monoclinic Hf₀.₅Zr₀.₅O₂, space group P21/c, doped with manganese (9.38% of cation sites) and containing 4.69% compensating oxygen vacancies, stress-free, one quasi-random Zr15Hf14Mn3O61 cell; r2SCAN+rVV10 (remark: not checked against measurements); E − E_Pca2_1: -29.6 meV per formula unit